a collision-limit estimate on PBE0-D3(BJ) predicts that the gas-phase reaction PMe2(NEt2) → PMe2 + NEt2 (remark: not checked against measurements) has an upper-bound log10 k(p→∞) at 200 °C, with k in s⁻¹ of -10.1, an upper-bound log10 k(p→∞) at 300 °C, with k in s⁻¹ of -4.9 and an upper-bound log10 k(p→∞) at 400 °C, with k in s⁻¹ of -1.2.